First-principles data

Crystal & System & Method & Remark & Result \\
\hline
amorphous gallium zinc oxide with an atomic Ga:Zn ratio of 5:1 & Ga atom (bonded to 4 O; 1.86 Å from the defect) at an O vacancy (charge +2; the missing O was bonded to 3 Ga; nearest metals Ga at 1.9 Å, Ga at 2.8 Å, Ga at 2.9 Å, Ga at 3.1 Å and Ga at 3.6 Å) & r2SCAN meta-GGA & such values missed their lab check; a learned potential made the glass; includes a lasting rearrangement of the glass & nuclear quadrupole coupling constant C_Q of ⁷¹Ga 22.3 MHz; asymmetry parameter η of the electric field gradient tensor 0.25 \\
amorphous indium gallium oxide with an atomic In:Ga ratio of 1:5 & Ga atom (bonded to 4 O at 1.82 to 1.89 Å) (the 5th highest in coupling of 5 such), defect-free, quenched sample 6 & HSE06 on r2SCAN geometries & such values missed their lab check; a learned potential made the glass & nuclear quadrupole coupling constant C_Q of ⁷¹Ga -18.4 MHz \\